{"formula": "trigonal BiSb2Te3", "sg": "#164", "xc": "r2SCAN+rVV10", "shear modulus μ [GPa]": 20.9, "Young's modulus [GPa]": 51.7, "Poisson coefficient": 0.24, "density [g/cm3]": 6.95, "bulk modulus [GPa]": 30.0, "Ranganathan–Ostoja-Starzewski anisotropy index": 2.3}